DFT results

[HSE06 hybrid DFT] rhombohedral YGaS₂ (space group R3̄m): calculated band gap = 1.36 eV
[r2SCAN meta-GGA] tetragonal BaLaThSc₂SiSbS (space group P4/nmm): calculated band gap = 0.00 eV
[HSE06 hybrid DFT] tetragonal LiBiMgO₄ (space group P4₁22): calculated band gap = 2.84 eV
[HSE06 hybrid DFT] HfW3Cl10 (space group Pnnm): calculated band gap = 3.84 eV
[HSE06 hybrid DFT] triclinic LiHgAl₃Si₃O₁₂ (space group P1̄): calculated band gap = 4.30 eV
[r2SCAN meta-GGA] triclinic Hg₁₀Zn₆TcO₁₇(OH) (space group P1): calculated band gap = 0.00 eV
[HSE06 hybrid DFT] Cu2CdGeTeS3 (space group Cm): calculated band gap = 1.24 eV
[r²SCAN+U] monoclinic Ca₂Nd₂FeNb₃O₁₄ (space group P2/c) (remark: 4f levels left out): calculated band gap = 2.84 eV
[GW (G₀W₀@r²SCAN)] triclinic K₆PdPt(HSO₃)₂(SO₃)₂Cl₄ (space group P1), start: r²SCAN: calculated band gap = 5.11 eV
[HSE06 hybrid DFT] monoclinic Li₃B₁₃N₁₄ (space group Pm): calculated band gap = 0.86 eV
[r2SCAN meta-GGA] triclinic HfTiV₄Mo₂O₂₀ (space group P1): calculated band gap = 2.31 eV
[rev-vdW-DF2] orthorhombic TiBr₃ (titanium(III) bromide) (space group Fddd): calculated band gap = 0.00 eV
[HSE06 hybrid DFT] rhombohedral LiCa₁₅In₃₁GeO₆₄ (space group R3m): calculated band gap = 3.28 eV
[HSE06 hybrid DFT] triclinic MgS₅Br₄ (space group P1): calculated band gap = 2.68 eV
[r2SCAN meta-GGA] tetragonal BaSc₄Ir₃Cu (space group P4/nmm): calculated band gap = 0.00 eV
[DD-RSH-CAM with spin-orbit coupling] LiBaCdInSe4 (space group I-4): calculated band gap = 2.77 eV